Relaxed structures from a DFT study of these cases:
- a 2-atom Mg cluster on bare MgO(100)
- a single Mg adatom on bare MgO(100)
- a 3-atom Mg cluster on bare MgO(100)
- a 4-atom Mg cluster on bare MgO(100)
- a 5-atom Mg cluster on bare MgO(100)
- a 6-atom Mg cluster on bare MgO(100)

They can include metastable forms and reference structures, such as a clean host or a free molecule. Learned potentials proposed many of the starting structures, and made any amorphous part.

A slab (Mg53O48), relaxed in r2SCAN+rVV10 with the first 32 atoms held:
101
Lattice="11.8655 0 0 0 11.8655 0 0 0 22.7" pbc="T T F"
O 1.465 1.476 2
O 4.431 1.476 2
O 7.398 1.476 2
O 10.364 1.476 2
Mg 2.948 2.96 2.04
Mg 5.915 2.96 2.04
Mg 8.881 2.96 2.04
Mg 11.847 2.96 2.04
O 1.465 4.443 2
O 4.431 4.443 2
O 7.398 4.443 2
O 10.364 4.443 2
Mg 2.948 5.926 2.04
Mg 5.915 5.926 2.04
Mg 8.881 5.926 2.04
Mg 11.847 5.926 2.04
O 1.465 7.409 2
O 4.431 7.409 2
O 7.398 7.409 2
O 10.364 7.409 2
Mg 2.948 8.892 2.04
Mg 5.915 8.892 2.04
Mg 8.881 8.892 2.04
Mg 11.847 8.892 2.04
O 1.465 10.376 2
O 4.431 10.376 2
O 7.398 10.376 2
O 10.364 10.376 2
Mg 2.948 11.859 2.04
Mg 5.915 11.859 2.04
Mg 8.881 11.859 2.04
Mg 11.847 11.859 2.04
Mg 1.472 1.483 4.138
Mg 4.438 1.478 4.116
Mg 7.391 1.479 4.116
Mg 10.357 1.484 4.139
O 11.848 2.943 4.147
O 2.945 2.957 4.117
O 5.914 2.966 4.105
O 8.884 2.957 4.117
Mg 1.467 4.449 4.116
Mg 4.437 4.449 4.108
Mg 7.392 4.449 4.108
Mg 10.362 4.45 4.116
O 2.955 5.926 4.106
O 5.915 5.926 4.107
O 8.874 5.926 4.106
O 11.847 5.926 4.107
Mg 1.467 7.402 4.116
Mg 4.438 7.403 4.108
Mg 7.392 7.403 4.109
Mg 10.362 7.402 4.116
O 2.945 8.895 4.117
O 5.915 8.886 4.105
O 8.884 8.896 4.117
O 11.847 8.909 4.147
Mg 1.472 10.368 4.139
Mg 4.438 10.373 4.115
Mg 7.391 10.373 4.116
Mg 10.357 10.369 4.138
O 2.932 11.859 4.147
O 5.915 11.859 4.107
O 8.898 11.858 4.147
O 11.847 11.859 4.197
O 4.451 1.491 6.204
O 7.377 1.491 6.202
Mg 2.993 3.005 6.184
Mg 5.914 2.963 6.199
Mg 8.835 3.005 6.184
O 1.48 4.462 6.204
O 4.441 4.452 6.219
O 7.388 4.453 6.219
O 10.349 4.463 6.203
Mg 2.952 5.926 6.199
Mg 5.915 5.926 6.198
Mg 8.877 5.926 6.199
Mg 11.847 5.926 6.207
O 1.48 7.389 6.203
O 4.441 7.399 6.219
O 7.388 7.4 6.219
O 10.349 7.389 6.204
Mg 2.994 8.847 6.184
Mg 8.836 8.847 6.184
Mg 5.915 8.889 6.199
O 4.452 10.361 6.202
O 7.378 10.361 6.205
Mg 5.915 11.859 6.207
O 1.508 1.519 6.345
O 10.322 1.519 6.34
Mg 11.846 3.056 6.254
Mg 11.848 8.796 6.254
O 1.508 10.332 6.34
O 10.321 10.333 6.345
Mg 3.044 11.858 6.254
Mg 8.785 11.86 6.254
Mg 11.847 11.859 6.272
Mg 1.397 1.412 8.495
Mg 10.417 1.42 8.498
Mg 1.413 10.432 8.497
Mg 10.433 10.44 8.495
Mg 11.848 11.858 10.873

A slab (Mg53O48), relaxed in PBEsol with the first 32 atoms held:
101
Lattice="11.8655 0 0 0 11.8655 0 0 0 22.7" pbc="T T F"
O 1.465 1.476 2
O 4.431 1.476 2
O 7.398 1.476 2
O 10.364 1.476 2
Mg 2.948 2.96 2.04
Mg 5.915 2.96 2.04
Mg 8.881 2.96 2.04
Mg 11.847 2.96 2.04
O 1.465 4.443 2
O 4.431 4.443 2
O 7.398 4.443 2
O 10.364 4.443 2
Mg 2.948 5.926 2.04
Mg 5.915 5.926 2.04
Mg 8.881 5.926 2.04
Mg 11.847 5.926 2.04
O 1.465 7.409 2
O 4.431 7.409 2
O 7.398 7.409 2
O 10.364 7.409 2
Mg 2.948 8.892 2.04
Mg 5.915 8.892 2.04
Mg 8.881 8.892 2.04
Mg 11.847 8.892 2.04
O 1.465 10.376 2
O 4.431 10.376 2
O 7.398 10.376 2
O 10.364 10.376 2
Mg 2.948 11.859 2.04
Mg 5.915 11.859 2.04
Mg 8.881 11.859 2.04
Mg 11.847 11.859 2.04
Mg 1.46 1.469 4.13
Mg 4.429 1.466 4.131
Mg 7.4 1.47 4.132
Mg 10.362 1.469 4.124
O 8.868 2.964 4.133
O 11.849 2.96 4.131
Mg 1.454 4.435 4.144
Mg 7.403 4.439 4.123
Mg 10.363 4.44 4.133
O 8.871 5.919 4.13
Mg 1.46 7.415 4.145
Mg 4.433 7.422 4.144
Mg 7.406 7.421 4.127
Mg 10.367 7.417 4.129
O 5.91 8.888 4.132
O 8.886 8.9 4.114
O 11.855 8.889 4.132
Mg 1.464 10.379 4.13
Mg 4.433 10.379 4.133
Mg 7.402 10.382 4.124
Mg 10.362 10.381 4.124
O 2.946 11.856 4.117
O 5.918 11.86 4.119
O 8.882 11.86 4.117
O 11.843 11.856 4.118
O 2.948 2.972 4.151
O 5.92 2.976 4.163
Mg 4.434 4.432 4.151
O 2.95 5.925 4.183
O 5.91 5.915 4.166
O 11.862 5.928 4.154
O 2.947 8.877 4.155
O 4.426 1.445 6.225
O 1.45 1.454 6.232
O 7.409 1.462 6.238
O 10.358 1.456 6.24
Mg 8.913 2.923 6.237
Mg 11.805 2.916 6.24
O 10.342 4.433 6.211
Mg 8.919 5.971 6.225
O 7.423 7.431 6.206
O 10.361 7.436 6.227
Mg 5.961 8.941 6.242
Mg 8.883 8.907 6.224
Mg 11.812 8.935 6.227
O 1.454 10.389 6.236
O 4.442 10.389 6.239
O 7.41 10.39 6.244
O 10.357 10.385 6.249
Mg 2.944 11.853 6.229
Mg 5.918 11.851 6.23
Mg 8.881 11.854 6.223
Mg 11.844 11.856 6.226
Mg 2.932 2.873 6.266
Mg 5.91 2.871 6.271
O 1.446 4.42 6.338
O 4.439 4.428 6.334
Mg 2.944 5.915 6.256
Mg 11.768 5.923 6.288
Mg 5.959 5.976 6.256
O 4.443 7.431 6.335
Mg 2.951 8.971 6.283
O 7.428 4.449 6.422
O 1.454 7.421 6.361
Mg 7.252 4.5 8.54
Mg 4.34 4.346 8.554
Mg 1.346 4.42 8.561
Mg 1.501 7.386 8.557
Mg 4.544 7.367 8.56

A slab (Mg53O48), relaxed in rev-vdW-DF2 with the first 32 atoms held:
101
Lattice="11.8655 0 0 0 11.8655 0 0 0 22.7" pbc="T T F"
O 1.465 1.476 2
O 4.431 1.476 2
O 7.398 1.476 2
O 10.364 1.476 2
Mg 2.948 2.96 2.04
Mg 5.915 2.96 2.04
Mg 8.881 2.96 2.04
Mg 11.847 2.96 2.04
O 1.465 4.443 2
O 4.431 4.443 2
O 7.398 4.443 2
O 10.364 4.443 2
Mg 2.948 5.926 2.04
Mg 5.915 5.926 2.04
Mg 8.881 5.926 2.04
Mg 11.847 5.926 2.04
O 1.465 7.409 2
O 4.431 7.409 2
O 7.398 7.409 2
O 10.364 7.409 2
Mg 2.948 8.892 2.04
Mg 5.915 8.892 2.04
Mg 8.881 8.892 2.04
Mg 11.847 8.892 2.04
O 1.465 10.376 2
O 4.431 10.376 2
O 7.398 10.376 2
O 10.364 10.376 2
Mg 2.948 11.859 2.04
Mg 5.915 11.859 2.04
Mg 8.881 11.859 2.04
Mg 11.847 11.859 2.04
Mg 1.46 1.469 4.146
Mg 4.432 1.469 4.15
Mg 10.362 1.47 4.14
O 11.85 2.962 4.147
Mg 7.403 4.44 4.136
O 8.871 5.918 4.145
Mg 7.406 7.42 4.146
Mg 10.365 7.415 4.146
O 5.908 8.887 4.149
O 8.885 8.899 4.131
Mg 1.464 10.379 4.146
Mg 4.433 10.379 4.15
Mg 7.402 10.381 4.141
Mg 10.361 10.381 4.14
O 2.948 11.856 4.135
O 5.916 11.86 4.136
O 8.881 11.86 4.134
O 11.844 11.856 4.134
Mg 7.399 1.471 4.15
O 2.948 2.973 4.166
O 5.92 2.977 4.176
O 8.868 2.966 4.15
Mg 1.455 4.436 4.158
Mg 4.434 4.433 4.167
Mg 10.364 4.441 4.151
O 2.95 5.927 4.201
O 5.908 5.915 4.183
O 11.864 5.929 4.168
Mg 1.46 7.414 4.158
Mg 4.434 7.42 4.158
O 2.947 8.876 4.17
O 11.855 8.887 4.15
O 10.347 4.435 6.239
O 7.417 7.426 6.232
O 1.453 1.459 6.261
O 4.426 1.453 6.259
O 7.407 1.466 6.266
O 10.358 1.46 6.267
Mg 2.93 2.885 6.29
Mg 5.917 2.885 6.312
Mg 8.909 2.929 6.267
Mg 11.808 2.921 6.272
Mg 2.946 5.915 6.289
Mg 11.778 5.923 6.318
Mg 5.955 5.968 6.284
Mg 8.914 5.964 6.264
O 10.361 7.43 6.257
Mg 5.958 8.934 6.274
Mg 8.883 8.904 6.263
Mg 11.814 8.931 6.26
Mg 2.95 8.958 6.308
O 1.457 10.385 6.264
O 4.44 10.385 6.271
O 7.408 10.387 6.273
O 10.357 10.385 6.275
Mg 2.945 11.854 6.264
Mg 5.918 11.853 6.268
Mg 8.881 11.855 6.26
Mg 11.844 11.857 6.263
O 1.45 4.424 6.376
O 4.436 4.43 6.371
O 1.456 7.419 6.402
O 4.441 7.427 6.382
O 7.423 4.45 6.458
Mg 4.344 4.265 8.671
Mg 1.302 4.411 8.682
Mg 7.264 4.529 8.652
Mg 4.591 7.341 8.682
Mg 1.468 7.425 8.675

A slab (Mg53O48), relaxed in PBEsol with the first 32 atoms held:
101
Lattice="11.8655 0 0 0 11.8655 0 0 0 22.7" pbc="T T F"
O 1.465 1.476 2
O 4.431 1.476 2
O 7.398 1.476 2
O 10.364 1.476 2
Mg 2.948 2.96 2.04
Mg 5.915 2.96 2.04
Mg 8.881 2.96 2.04
Mg 11.847 2.96 2.04
O 1.465 4.443 2
O 4.431 4.443 2
O 7.398 4.443 2
O 10.364 4.443 2
Mg 2.948 5.926 2.04
Mg 5.915 5.926 2.04
Mg 8.881 5.926 2.04
Mg 11.847 5.926 2.04
O 1.465 7.409 2
O 4.431 7.409 2
O 7.398 7.409 2
O 10.364 7.409 2
Mg 2.948 8.892 2.04
Mg 5.915 8.892 2.04
Mg 8.881 8.892 2.04
Mg 11.847 8.892 2.04
O 1.465 10.376 2
O 4.431 10.376 2
O 7.398 10.376 2
O 10.364 10.376 2
Mg 2.948 11.859 2.04
Mg 5.915 11.859 2.04
Mg 8.881 11.859 2.04
Mg 11.847 11.859 2.04
Mg 1.475 1.472 4.129
Mg 4.431 1.477 4.132
Mg 7.388 1.472 4.129
Mg 10.364 1.472 4.132
O 2.948 2.954 4.125
O 5.915 2.954 4.125
O 8.891 2.967 4.14
O 11.837 2.967 4.14
Mg 1.478 4.441 4.136
Mg 4.431 4.446 4.137
Mg 7.385 4.442 4.136
Mg 10.364 4.44 4.13
O 2.945 5.926 4.13
O 5.918 5.926 4.13
Mg 1.478 7.41 4.136
Mg 4.431 7.406 4.137
Mg 7.385 7.41 4.136
Mg 10.364 7.412 4.13
O 2.948 8.897 4.125
O 5.915 8.898 4.125
O 8.891 8.884 4.14
O 11.837 8.884 4.14
Mg 1.475 10.38 4.129
Mg 4.431 10.375 4.132
Mg 7.388 10.38 4.129
Mg 10.364 10.381 4.132
O 2.95 11.859 4.127
O 5.913 11.859 4.127
O 8.88 11.859 4.129
O 11.848 11.859 4.129
O 8.907 5.926 4.176
O 11.821 5.926 4.176
Mg 0.028 2.91 6.218
Mg 8.835 2.91 6.218
Mg 2.962 2.96 6.234
Mg 5.901 2.96 6.234
O 1.475 4.423 6.229
O 4.431 4.437 6.248
O 7.387 4.423 6.229
O 1.476 7.429 6.229
O 4.431 7.415 6.248
O 7.387 7.429 6.229
Mg 0.028 8.942 6.218
Mg 2.961 8.892 6.234
Mg 5.901 8.893 6.234
Mg 8.835 8.941 6.218
Mg 2.955 11.859 6.227
Mg 5.907 11.859 6.227
Mg 8.878 11.859 6.229
Mg 11.851 11.859 6.229
O 1.473 1.465 6.255
O 4.431 1.474 6.261
O 7.389 1.465 6.255
O 10.364 1.471 6.257
Mg 0.077 5.926 6.273
Mg 2.969 5.926 6.269
Mg 5.893 5.926 6.269
Mg 8.785 5.926 6.274
O 1.474 10.387 6.255
O 4.431 10.378 6.261
O 7.389 10.387 6.255
O 10.364 10.381 6.257
O 10.364 4.397 6.445
O 10.364 7.455 6.445
Mg 10.364 4.471 8.519
Mg 10.365 7.381 8.519
Mg 1.144 5.922 9.557
Mg 7.722 5.929 9.558
Mg 10.366 5.926 11.171

A slab (Mg53O48), relaxed in rev-vdW-DF2 with the first 32 atoms held:
101
Lattice="11.8655 0 0 0 11.8655 0 0 0 22.7" pbc="T T F"
O 1.465 1.476 2
O 4.431 1.476 2
O 7.398 1.476 2
O 10.364 1.476 2
Mg 2.948 2.96 2.04
Mg 5.915 2.96 2.04
Mg 8.881 2.96 2.04
Mg 11.847 2.96 2.04
O 1.465 4.443 2
O 4.431 4.443 2
O 7.398 4.443 2
O 10.364 4.443 2
Mg 2.948 5.926 2.04
Mg 5.915 5.926 2.04
Mg 8.881 5.926 2.04
Mg 11.847 5.926 2.04
O 1.465 7.409 2
O 4.431 7.409 2
O 7.398 7.409 2
O 10.364 7.409 2
Mg 2.948 8.892 2.04
Mg 5.915 8.892 2.04
Mg 8.881 8.892 2.04
Mg 11.847 8.892 2.04
O 1.465 10.376 2
O 4.431 10.376 2
O 7.398 10.376 2
O 10.364 10.376 2
Mg 2.948 11.859 2.04
Mg 5.915 11.859 2.04
Mg 8.881 11.859 2.04
Mg 11.847 11.859 2.04
Mg 1.474 1.473 4.145
Mg 4.431 1.477 4.148
Mg 7.389 1.472 4.145
Mg 10.364 1.471 4.148
O 2.948 2.955 4.143
O 5.914 2.955 4.143
Mg 10.364 4.441 4.146
O 2.946 5.926 4.145
O 5.917 5.926 4.145
Mg 10.364 7.412 4.146
O 2.948 8.896 4.143
O 5.915 8.897 4.143
Mg 1.474 10.38 4.146
Mg 4.431 10.375 4.148
Mg 7.389 10.38 4.146
Mg 10.364 10.381 4.148
O 2.95 11.859 4.145
O 5.913 11.859 4.145
O 8.879 11.859 4.144
O 11.85 11.859 4.144
O 8.891 2.968 4.16
O 11.838 2.968 4.16
Mg 1.477 4.442 4.154
Mg 4.431 4.445 4.154
Mg 7.386 4.442 4.154
O 8.905 5.926 4.194
O 11.823 5.926 4.194
Mg 1.477 7.41 4.154
Mg 4.431 7.407 4.154
Mg 7.386 7.41 4.154
O 8.891 8.884 4.16
O 11.838 8.884 4.16
O 1.473 1.466 6.285
O 4.431 1.475 6.291
O 7.389 1.466 6.285
O 10.364 1.472 6.282
Mg 0.023 2.913 6.256
Mg 8.839 2.913 6.256
Mg 2.959 2.959 6.271
Mg 5.903 2.959 6.272
O 1.474 4.426 6.262
O 4.431 4.439 6.282
O 7.388 4.426 6.262
Mg 0.069 5.926 6.31
Mg 2.967 5.926 6.304
Mg 5.896 5.926 6.304
Mg 8.793 5.926 6.31
O 1.474 7.426 6.262
O 4.431 7.413 6.282
O 7.389 7.426 6.262
Mg 0.023 8.939 6.256
Mg 2.96 8.892 6.272
Mg 5.903 8.893 6.272
Mg 8.839 8.938 6.256
O 1.473 10.386 6.285
O 4.431 10.377 6.291
O 7.389 10.386 6.285
O 10.364 10.38 6.282
Mg 2.954 11.859 6.265
Mg 5.908 11.859 6.265
Mg 8.879 11.859 6.266
Mg 11.85 11.859 6.266
O 10.364 4.408 6.493
O 10.364 7.445 6.493
Mg 10.364 4.458 8.606
Mg 10.364 7.394 8.606
Mg 1.213 5.925 9.658
Mg 7.652 5.926 9.659
Mg 10.365 5.926 11.293

A slab (Mg54O48), relaxed in r2SCAN+rVV10 with the first 32 atoms held:
102
Lattice="11.8655 0 0 0 11.8655 0 0 0 22.7" pbc="T T F"
O 1.465 1.476 2
O 4.431 1.476 2
O 7.398 1.476 2
O 10.364 1.476 2
Mg 2.948 2.96 2.04
Mg 5.915 2.96 2.04
Mg 8.881 2.96 2.04
Mg 11.847 2.96 2.04
O 1.465 4.443 2
O 4.431 4.443 2
O 7.398 4.443 2
O 10.364 4.443 2
Mg 2.948 5.926 2.04
Mg 5.915 5.926 2.04
Mg 8.881 5.926 2.04
Mg 11.847 5.926 2.04
O 1.465 7.409 2
O 4.431 7.409 2
O 7.398 7.409 2
O 10.364 7.409 2
Mg 2.948 8.892 2.04
Mg 5.915 8.892 2.04
Mg 8.881 8.892 2.04
Mg 11.847 8.892 2.04
O 1.465 10.376 2
O 4.431 10.376 2
O 7.398 10.376 2
O 10.364 10.376 2
Mg 2.948 11.859 2.04
Mg 5.915 11.859 2.04
Mg 8.881 11.859 2.04
Mg 11.847 11.859 2.04
Mg 1.465 1.466 4.113
Mg 4.432 1.468 4.11
Mg 7.398 1.466 4.103
Mg 10.363 1.468 4.11
O 2.953 2.975 4.137
O 5.911 2.965 4.113
O 8.884 2.965 4.113
O 11.843 2.975 4.138
Mg 1.465 4.427 4.137
Mg 4.436 4.435 4.128
Mg 7.398 4.439 4.116
Mg 10.359 4.434 4.129
O 5.9 5.926 4.138
O 8.895 5.926 4.139
Mg 1.465 7.425 4.137
Mg 4.436 7.418 4.129
Mg 7.398 7.413 4.116
Mg 10.359 7.417 4.129
O 2.953 8.877 4.138
O 5.911 8.887 4.113
O 8.884 8.887 4.113
O 11.843 8.877 4.137
Mg 1.465 10.386 4.113
Mg 4.432 10.384 4.11
Mg 7.398 10.386 4.103
Mg 10.363 10.384 4.11
O 2.954 11.859 4.095
O 5.921 11.859 4.098
O 8.875 11.859 4.098
O 11.841 11.859 4.095
O 2.951 5.926 4.17
O 11.844 5.926 4.17
O 1.465 1.444 6.172
O 4.451 1.459 6.188
O 7.397 1.46 6.206
O 10.344 1.458 6.189
Mg 2.952 2.861 6.249
Mg 5.947 2.909 6.188
Mg 8.848 2.909 6.188
O 7.397 4.422 6.196
Mg 2.943 5.927 6.236
Mg 5.98 5.927 6.24
Mg 8.816 5.926 6.241
Mg 11.851 5.926 6.236
O 7.398 7.43 6.196
Mg 5.947 8.943 6.188
Mg 8.849 8.943 6.188
Mg 11.843 8.99 6.249
O 1.465 10.408 6.172
O 4.451 10.393 6.188
O 7.398 10.392 6.206
O 10.345 10.393 6.188
Mg 2.952 11.859 6.206
Mg 5.914 11.859 6.195
Mg 8.881 11.859 6.195
Mg 11.844 11.859 6.206
Mg 11.843 2.861 6.251
O 1.466 4.423 6.289
O 4.461 4.425 6.337
O 10.334 4.425 6.334
O 1.464 7.429 6.289
O 4.461 7.428 6.334
O 10.335 7.427 6.336
Mg 2.953 8.991 6.25
Mg 1.461 4.3 8.526
Mg 4.354 4.427 8.506
Mg 10.443 4.419 8.508
Mg 4.352 7.433 8.509
Mg 10.441 7.425 8.509
Mg 1.468 7.552 8.527

A slab (Mg54O48), relaxed in r2SCAN+rVV10 with the first 32 atoms held:
102
Lattice="11.8655 0 0 0 11.8655 0 0 0 22.7" pbc="T T F"
O 1.465 1.476 2
O 4.431 1.476 2
O 7.398 1.476 2
O 10.364 1.476 2
Mg 2.948 2.96 2.04
Mg 5.915 2.96 2.04
Mg 8.881 2.96 2.04
Mg 11.847 2.96 2.04
O 1.465 4.443 2
O 4.431 4.443 2
O 7.398 4.443 2
O 10.364 4.443 2
Mg 2.948 5.926 2.04
Mg 5.915 5.926 2.04
Mg 8.881 5.926 2.04
Mg 11.847 5.926 2.04
O 1.465 7.409 2
O 4.431 7.409 2
O 7.398 7.409 2
O 10.364 7.409 2
Mg 2.948 8.892 2.04
Mg 5.915 8.892 2.04
Mg 8.881 8.892 2.04
Mg 11.847 8.892 2.04
O 1.465 10.376 2
O 4.431 10.376 2
O 7.398 10.376 2
O 10.364 10.376 2
Mg 2.948 11.859 2.04
Mg 5.915 11.859 2.04
Mg 8.881 11.859 2.04
Mg 11.847 11.859 2.04
Mg 1.47 1.469 4.111
Mg 4.426 1.468 4.11
Mg 7.396 1.47 4.119
Mg 10.366 1.47 4.118
O 2.948 2.952 4.104
O 5.92 2.966 4.121
O 8.88 2.979 4.148
O 11.842 2.966 4.121
Mg 1.473 4.436 4.112
Mg 4.423 4.436 4.113
Mg 7.394 4.434 4.134
Mg 10.368 4.434 4.136
O 2.948 5.925 4.105
O 5.933 5.924 4.143
O 11.83 5.924 4.142
Mg 1.472 7.414 4.116
Mg 4.424 7.414 4.116
Mg 7.391 7.419 4.135
Mg 10.372 7.42 4.136
O 2.948 8.897 4.106
O 5.918 8.887 4.119
O 11.844 8.888 4.12
Mg 1.471 10.382 4.11
Mg 4.425 10.383 4.11
Mg 7.396 10.383 4.118
Mg 10.367 10.383 4.118
O 2.948 11.859 4.106
O 5.908 11.859 4.105
O 8.881 11.861 4.106
O 11.854 11.86 4.105
O 8.88 5.928 4.189
O 8.881 8.873 4.151
O 1.476 1.466 6.218
O 4.421 1.466 6.217
O 7.383 1.46 6.202
O 10.379 1.461 6.202
Mg 0.029 2.912 6.199
Mg 5.867 2.911 6.198
Mg 2.948 2.952 6.2
O 1.484 4.427 6.199
O 4.411 4.428 6.198
Mg 0.079 5.912 6.225
Mg 2.948 5.924 6.204
Mg 5.817 5.911 6.224
O 1.483 7.416 6.204
O 4.414 7.417 6.205
Mg 0.032 8.946 6.2
Mg 2.948 8.896 6.204
Mg 5.864 8.947 6.198
O 1.478 10.387 6.215
O 4.419 10.386 6.215
O 7.384 10.396 6.194
O 10.378 10.397 6.195
Mg 2.948 11.858 6.199
Mg 5.911 11.858 6.204
Mg 8.88 11.86 6.211
Mg 11.851 11.859 6.204
Mg 8.882 2.864 6.265
O 10.39 4.426 6.348
Mg 8.884 5.93 6.257
O 7.356 7.433 6.346
O 10.405 7.431 6.343
Mg 8.882 8.997 6.269
O 7.372 4.423 6.351
Mg 7.307 7.395 8.443
Mg 7.414 4.377 8.52
Mg 10.33 4.38 8.535
Mg 10.463 7.388 8.455
Mg 8.882 9.152 10.155
Mg 8.862 6.153 10.708

A slab (Mg54O48), relaxed in r2SCAN+rVV10 with the first 32 atoms held:
102
Lattice="11.8655 0 0 0 11.8655 0 0 0 22.7" pbc="T T F"
O 1.465 1.476 2
O 4.431 1.476 2
O 7.398 1.476 2
O 10.364 1.476 2
Mg 2.948 2.96 2.04
Mg 5.915 2.96 2.04
Mg 8.881 2.96 2.04
Mg 11.847 2.96 2.04
O 1.465 4.443 2
O 4.431 4.443 2
O 7.398 4.443 2
O 10.364 4.443 2
Mg 2.948 5.926 2.04
Mg 5.915 5.926 2.04
Mg 8.881 5.926 2.04
Mg 11.847 5.926 2.04
O 1.465 7.409 2
O 4.431 7.409 2
O 7.398 7.409 2
O 10.364 7.409 2
Mg 2.948 8.892 2.04
Mg 5.915 8.892 2.04
Mg 8.881 8.892 2.04
Mg 11.847 8.892 2.04
O 1.465 10.376 2
O 4.431 10.376 2
O 7.398 10.376 2
O 10.364 10.376 2
Mg 2.948 11.859 2.04
Mg 5.915 11.859 2.04
Mg 8.881 11.859 2.04
Mg 11.847 11.859 2.04
Mg 1.45 1.476 4.133
Mg 4.446 1.476 4.133
Mg 7.406 1.476 4.116
Mg 10.356 1.476 4.116
O 5.902 2.962 4.135
O 8.881 2.961 4.102
O 11.861 2.962 4.135
Mg 7.405 4.446 4.112
Mg 10.357 4.446 4.112
Mg 1.457 4.452 4.128
Mg 4.439 4.452 4.127
O 2.948 5.91 4.135
O 5.913 5.921 4.114
O 8.881 5.929 4.099
O 11.849 5.921 4.114
Mg 1.461 7.409 4.117
Mg 4.435 7.409 4.117
Mg 7.407 7.409 4.106
Mg 10.355 7.409 4.106
O 2.948 8.908 4.135
O 5.913 8.898 4.114
O 8.881 8.889 4.099
O 11.849 8.898 4.114
Mg 1.457 10.367 4.127
Mg 4.439 10.367 4.127
Mg 7.406 10.372 4.112
Mg 10.357 10.372 4.112
O 5.902 11.857 4.135
O 8.881 11.857 4.102
O 11.861 11.857 4.135
O 2.948 2.96 4.164
O 2.948 11.859 4.164
O 7.421 1.476 6.197
O 10.341 1.476 6.197
Mg 2.948 2.968 6.227
Mg 6 2.972 6.237
Mg 8.881 2.964 6.205
Mg 11.762 2.972 6.238
O 7.415 4.456 6.196
O 10.347 4.456 6.196
Mg 8.881 5.927 6.198
Mg 2.948 5.996 6.248
Mg 5.96 5.962 6.201
Mg 11.801 5.962 6.201
O 1.443 7.409 6.182
O 4.453 7.409 6.181
O 7.416 7.409 6.205
O 10.345 7.409 6.205
Mg 2.948 8.823 6.248
Mg 5.96 8.857 6.201
Mg 8.881 8.892 6.198
Mg 11.801 8.857 6.201
O 7.415 10.363 6.196
O 10.347 10.363 6.196
Mg 6 11.846 6.238
Mg 11.762 11.846 6.238
Mg 2.949 11.85 6.227
Mg 8.881 11.854 6.205
O 1.445 1.477 6.291
O 4.452 1.476 6.291
O 1.447 4.463 6.318
O 4.45 4.463 6.317
O 1.447 10.355 6.318
O 4.45 10.355 6.317
Mg 1.388 1.476 8.494
Mg 4.51 1.477 8.493
Mg 1.456 4.454 8.516
Mg 4.441 4.453 8.515
Mg 1.454 10.364 8.516
Mg 4.44 10.366 8.515

A slab (Mg54O48, net moment 2 μB), relaxed in r2SCAN+rVV10 with the first 32 atoms held:
102
Lattice="11.8655 0 0 0 11.8655 0 0 0 22.7" pbc="T T F"
O 1.465 1.476 2
O 4.431 1.476 2
O 7.398 1.476 2
O 10.364 1.476 2
Mg 2.948 2.96 2.04
Mg 5.915 2.96 2.04
Mg 8.881 2.96 2.04
Mg 11.847 2.96 2.04
O 1.465 4.443 2
O 4.431 4.443 2
O 7.398 4.443 2
O 10.364 4.443 2
Mg 2.948 5.926 2.04
Mg 5.915 5.926 2.04
Mg 8.881 5.926 2.04
Mg 11.847 5.926 2.04
O 1.465 7.409 2
O 4.431 7.409 2
O 7.398 7.409 2
O 10.364 7.409 2
Mg 2.948 8.892 2.04
Mg 5.915 8.892 2.04
Mg 8.881 8.892 2.04
Mg 11.847 8.892 2.04
O 1.465 10.376 2
O 4.431 10.376 2
O 7.398 10.376 2
O 10.364 10.376 2
Mg 2.948 11.859 2.04
Mg 5.915 11.859 2.04
Mg 8.881 11.859 2.04
Mg 11.847 11.859 2.04
Mg 1.472 1.482 4.112
Mg 4.424 1.482 4.112
Mg 7.393 1.484 4.136
Mg 10.369 1.484 4.136
O 8.881 2.941 4.146
O 2.948 2.967 4.104
O 5.92 2.954 4.12
O 11.842 2.955 4.12
Mg 1.47 4.45 4.109
Mg 4.426 4.449 4.109
Mg 7.396 4.448 4.117
Mg 10.366 4.448 4.118
O 2.948 5.926 4.106
O 5.908 5.926 4.105
O 8.881 5.925 4.107
O 11.854 5.926 4.106
Mg 1.471 7.402 4.108
Mg 4.425 7.402 4.108
Mg 7.397 7.403 4.117
Mg 10.365 7.403 4.117
O 2.948 8.887 4.106
O 5.918 8.897 4.118
O 8.881 8.912 4.15
O 11.844 8.897 4.118
Mg 1.471 10.373 4.115
Mg 4.425 10.373 4.114
Mg 7.391 10.367 4.136
Mg 10.371 10.367 4.136
O 2.948 11.859 4.107
O 5.931 11.86 4.143
O 11.83 11.86 4.143
O 8.881 11.856 4.191
Mg 0.081 0.008 6.237
Mg 5.815 0.007 6.237
O 1.485 1.493 6.196
O 4.411 1.493 6.196
Mg 0.028 3.007 6.196
Mg 2.948 2.966 6.197
Mg 5.868 3.007 6.196
O 1.475 4.454 6.216
O 4.421 4.454 6.216
O 7.384 4.459 6.202
O 10.378 4.459 6.202
Mg 2.948 5.927 6.196
Mg 5.912 5.926 6.201
Mg 8.881 5.924 6.208
Mg 11.85 5.926 6.201
O 1.476 7.399 6.215
O 4.42 7.399 6.214
O 7.383 7.39 6.196
O 10.378 7.39 6.196
Mg 0.031 8.84 6.189
Mg 5.865 8.84 6.188
Mg 2.948 8.889 6.199
O 1.482 10.365 6.203
O 4.414 10.365 6.203
Mg 2.948 11.861 6.202
O 7.371 1.497 6.347
O 10.391 1.498 6.346
Mg 8.881 3.052 6.263
Mg 8.881 8.792 6.271
O 7.356 10.348 6.346
O 10.406 10.348 6.346
Mg 8.881 11.858 6.256
Mg 7.411 1.529 8.524
Mg 10.353 1.528 8.524
Mg 7.316 10.43 8.453
Mg 10.445 10.431 8.452
Mg 8.884 8.656 10.174
Mg 8.882 11.685 10.695
